First-principles data

According to HSE06@PBE, the (110) surface of zinc-blende AlP [F-43m] (5.8 Å film) has an electron affinity of 4.9 eV. At the DFT-LDA level, the (110) surface of AgI [Fm-3m] (8.5 Å film) shows an E$_{vac}$ − E$_{VBM}$ of 5.2 eV.